Simulation summary

## antifluorite Mg2Sn
r²SCAN results
total (electronic + ionic) dielectric constant: 22
experimental value: static permittivity 23.75

## Ca3Te2Se (Immm)
r2SCAN+rVV10 and r2SCAN results
αh: 1.33
stabilisation energy of the hole polaron: 38 meV
hole-polaron mass m_pol: 0.51 m₀
average LO phonon energy: 28 meV

## MgZn2TeO6 (C2/c)
r²SCAN results
remark: without LO-TO splitting
highest phonon wavenumber at q = 0 (without LO–TO splitting): 735 cm-1

## monoclinic Cl3CsSn
r2SCAN+rVV10 results
rms displacement of Cl along the a axis at 298 K: 0.215 Å
u_rms(Cl) along b at 298 K: 0.205 Å
u_rms,∥c(Cl, 298 K): 0.210 Å

## S3Sn2Te (C2/m, #12)
r2SCAN+rVV10 and r2SCAN results
electron Fröhlich parameter αe: 0.672
polaronic binding energy of a conduction electron: 21 meV
electron polaron mass: 0.48 m₀
αh: 0.880
stabilisation energy of the hole polaron: 28 meV
hole-polaron mass m_pol: 0.69 m₀

## Bi2Se7Sn4 (C2/m, #12), positive charge carriers (holes)
r2SCAN+SOC results
remark: The undoped crystal's own electrons and holes change the coefficient by 10 μV/K or more up to 10²⁰ per cm³ at 300 K, up to 10²⁰ at 600 K and up to 10²¹ at 900 K, and the second set's often at heavier doping and lower temperature too. Those values, of which some even have their sign reversed, hang on the overlap, and on giving electrons and holes the same relaxation time. r2SCAN can close a real gap. HSE06 gives these bands no gap
Seebeck coefficient S at T = 600 K and doping concentration 1e+18 cm⁻³: -48 μV K⁻¹
Seebeck coefficient S at T = 600 K and doping concentration 1e+19 cm⁻³: -45 μV K⁻¹
Seebeck coefficient S at T = 600 K and doping concentration 1e+20 cm⁻³: -12 μV K⁻¹
Seebeck coefficient S at T = 600 K and doping concentration 1e+21 cm⁻³: 50 μV K⁻¹

## RbSrCl3 (Pnma)
r2SCAN+rVV10 and r2SCAN results
electron Fröhlich parameter αe: 4.34
polaronic binding energy of a conduction electron: 96 meV
electron polaron mass: 1.2 m₀
average LO phonon energy: 21 meV

## OZn
r²SCAN results
remark: signs depend on the cell's orientation
SHG coefficient d33: -23.2 pm/V
SHG coefficient d31: 9.32 pm/V

## ScSrTe4Y (P2/m, #10), at a temperature of 600 K
r2SCAN+rVV10 results
grain-interior phonon thermal conductivity parallel to a at 100 nm grain size: 1.5 W/(m K)
b-axis lattice thermal conductivity of a single 100 nm grain: 1.6 W/(m K)
intragrain lattice thermal conductivity along c for a grain size of 100 nm: 0.98 W/(m K)

## Ag2CaF8 (I422, #97), conduction electrons
HSE06+SOC results
Seebeck coefficient S at T = 300 K and doping concentration 1e+18 cm⁻³: -705 μV K⁻¹
Seebeck coefficient S at T = 300 K and doping concentration 1e+19 cm⁻³: -507 μV K⁻¹
Seebeck coefficient S at T = 300 K and doping concentration 1e+20 cm⁻³: -312 μV K⁻¹
Seebeck coefficient S at T = 300 K and doping concentration 1e+21 cm⁻³: -136 μV K⁻¹

## F3ORu (P212121, #19)
r2SCAN and HSE06 results
total (electronic + ionic) dielectric constant: 9

## BFe2O12P3 (P63/m, #176)
r2SCAN+U results
one-dimensional r.m.s. amplitude of vibration of iron atoms at 298 K: 0.076 Å
one-dimensional r.m.s. amplitude of vibration of boron atoms at 298 K: 0.076 Å
one-dimensional r.m.s. amplitude of vibration of phosphorus atoms at 298 K: 0.068 Å
one-dimensional r.m.s. amplitude of vibration of oxygen atoms at 298 K: 0.095 Å